When the (010) Zn₄CdSe₂Te₃ surface (Cm, #8) (slab thickness = 8.5 Å) is calculated with HSE06, the computed smallest direct gap is 2.562 eV.

When a substitutional silicon impurity at the germanium site (site 4 of 4) in GaMn₆ZrGe₅ (P6̄m2, #187) (substitution level 1/15) is calculated with LDA (remark: doubtful: it includes the strain energy of another functional's geometry), the substitution energy is -0.23 eV.

We ran r²SCAN+rVV10 on Al substituting for Ag in AgBC4N4 (P-43m) (1 in 4) and found that its net spin moment of the cell is 2 μB and its largest spin moment on one atom is 0.096 μB.

When a substitutional copper impurity at the manganese site (site 3 of 3) in RhMn₃La₂P₄ (P4̄m2, #115) (substitution level 1/9) is calculated with r²SCAN+rVV10 (remark: doubtful: the cells may be in different spin or electronic states, so their differences needn't come from the stated change), the substitution energy is -2.03 eV.